Simulation summary

Task: estimate the r2SCAN+rVV10 result for La2Rh3Bi2 (#199).
Answer: B0 75 GPa

Task: estimate the r2SCAN result for Zr3TaC4 (#221).
Answer: vF (rms) 7.88 10⁵ m/s, a-axis plasma energy ħω_p 5.03 eV, plasma frequency along the b axis 5.03 eV and c-axis plasma frequency 5.03 eV

Task: estimate the Boltzmann equation in r2SCAN result for MgMo3S4 (#2).
Answer: relative coherence contribution to the lattice thermal conductivity at 300 K (BTE, r2SCAN) 11.92 %, ratio of maximum to minimum directional lattice thermal conductivity at 300 K from the Boltzmann transport equation with the r2SCAN functional 1.59, minimum principal component of κph(300 K) from the BTE at the r²SCAN level 1.85 W m-1 K-1, r2SCAN BTE mode-averaged phonon linewidth normalized by frequency at 300 K 3.62 % and lattice thermal conductivity (κxx + κyy + κzz)/3 at 300 K in r2SCAN 2.27 W m-1 K-1

Q: What does r2SCAN give for a RhCuB(110) slab (#43)?
A: The surface energy per unit area is 1.73 J m⁻².

Task: estimate the Boltzmann equation in r2SCAN result for La2SnO5 (P21/c).
Answer: relative coherence contribution to the lattice thermal conductivity at 300 K (BTE, r2SCAN) 17.79 %, ratio of maximum to minimum directional lattice thermal conductivity at 300 K from the Boltzmann transport equation with the r2SCAN functional 1.48, minimum principal component of κph(300 K) from the BTE at the r²SCAN level 2.18 W m-1 K-1, r2SCAN BTE mode-averaged phonon linewidth normalized by frequency at 300 K 2.74 % and lattice thermal conductivity (κxx + κyy + κzz)/3 at 300 K in r2SCAN 2.72 W m-1 K-1

Q: What does an optimally tuned hybrid (PBE-based) give for chalcopyrite CaGeN2?
A: The tuned SR EXX fraction is 20.0 % and the position variance ⟨r²⟩ − ⟨r⟩² of the tuning Wannier function is 1.67 Å².

Task: estimate the HSE06 result for In2TeO6 (indium tellurate) (#150).
Answer: computed direct gap Eg^dir 3.09 eV and computed band gap including spin-orbit coupling 3.09 eV

Task: estimate the r2SCAN result for Y2Ir9B6 (R-3m).
Answer: B0 257 GPa

Task: estimate the r2SCAN+U result for Li4V3OF11 (#1).
Answer: computed band gap 0.93 eV

Task: estimate the an independent-particle absorption spectrum (r2SCAN, shifted to HSE06's gap) result for BiScO4 (P21212).
Answer: computed absorption onset offset E_onset − Eg 0.36 eV

Q: What does r2SCAN+rVV10 give for In2GeTe6 (#15)?
A: The B0 is 16 GPa.

Task: estimate the r2SCAN result for NdAu6Si2 (#123).
Answer: shear modulus of elasticity 29 GPa and Young's modulus E 81 GPa

Task: estimate the r2SCAN result for SrLaSn6 (#166).
Answer: D_calc 6.87 g cm⁻³, formation energy ΔEcp relative to the most competing phases 46 meV atom⁻¹, cohesion energy 3.59 eV per atom and electronic DOS g(EF) 0.53 per eV per atom

Q: What does r2SCAN give for Nb2Pd (#139)?
A: The magnetization M is 0.00 μ_B/atom.

Q: What does r2SCAN give for V2Ru2Ge (#166)?
A: The plasma energy ħω_p (r2SCAN) is 4.09 eV, the 300 K resistivity of 8-nm-wide square nanowires calculated with the r²SCAN functional is 26.7 μΩ cm, the r2SCAN electron-phonon resistivity at 77 K in the Ziman approximation is 1.79 μΩ cm, the Drude relaxation time at 300 K (r2SCAN) is 16.5 fs, the phonon-limited temperature coefficient of resistivity α (300 K) is 0.390 % per K and the resistivity anisotropy ρ_max/ρ_min (r2SCAN) is 1.24.

Task: estimate the r2SCAN result for Ba3Ru2O7 (#139).
Answer: D_calc 6.99 g cm⁻³, formation energy ΔEcp relative to the most competing phases 10 meV atom⁻¹, cohesion energy 5.41 eV per atom and electronic DOS g(EF) 0.17 per eV per atom

Q: What does G₀W₀@r2SCAN give for NeP2 (P-3m1)?
A: The onset energy of fast electron-initiated impact ionization (G0W0) is 5.73 eV, the computed G0W0 quasiparticle gap used in the ionisation rate calculation is 3.20 eV, the G0W0 onset of fast hole-initiated impact ionisation is 5.5 eV and the G0W0 quasiparticle lifetime of electrons 15 eV above the conduction band minimum is 0.64 fs.

Task: estimate the r2SCAN result for GaAlN2 (#156).
Answer: aa component of the lattice thermal conductivity tensor at 300 K (BTE with r2SCAN force constants) 213.34 W m-1 K-1, κL along b at 300 K (r2SCAN, phonon BTE) 213.34 W m-1 K-1, lattice thermal conductivity along the c axis at 300 K (BTE, r2SCAN) 133.08 W m-1 K-1, κ-weighted median phonon MFP (r2SCAN, BTE, 300 K) 528.3 nm, direction-averaged phonon thermal conductivity of the isotopically pure crystal at 300 K from the Boltzmann transport equation with r2SCAN 200.04 W m-1 K-1 and Γ_4ph/Γ_total of heat-carrying phonons at 300 K (r2SCAN, BTE) 2.6 %

Q: What does PBEsol give for a Li2SrZn2Si2(0001) slab (#166)?
A: The work function φ is 2.87 eV.

Q: What does r2SCAN, intrinsic part, bands filled at 300 K give for MgZr2 (R-3m)?
A: The σSH (r2SCAN, spin ∥ spin current) is 24 ħ/e S/cm and the r2SCAN SHC is -24 ħ/e S/cm.

Task: estimate the Meep, on r2SCAN result for B2 cobalt monoaluminide.
Answer: image contrast of the mask's dense lines 98.0 % and best focus (BF) difference between two pitches on the photomask 6.1 nm

Task: estimate the r2SCAN+rVV10 result for KGaPH (P3m1).
Answer: shear modulus of elasticity 29 GPa and Young's modulus E 70 GPa

Q: What does r2SCAN with independent particles and HSE06's gap give for In2Si2O7 (indium pyrosilicate) (#12)?
A: The Abbe value is 54.0, the polarization anisotropy of the absorption onset is 0.75 eV, the ε∞ (IPA) is 3.02, the photovoltaic efficiency limit for an absorber thickness of 500 nm is 0.0 % and the absorption coefficient at 589 nm is 0.00 per μm.

Task: estimate the HSE06 result for K2Dy(CO3)(PO4) (#11) (remark: 4f levels left out).
Answer: computed direct gap Eg^dir 6.29 eV and computed band gap including spin-orbit coupling 6.23 eV